Simulation summary

When a sheet of Sn3Ge5S3Se5 (Pm) (1 layer) is calculated with rev-vdW-DF2 (remark: doubtful), the EA is 4.1 eV.
We ran DFT (PBE) on the (11-20) surface of wurtzite InSb (P63mc) (6.8 Å film) and found that its EA is 4.2 eV. In the lab, InSb (cubic, F-43m) shows an electron affinity of 4.59 eV.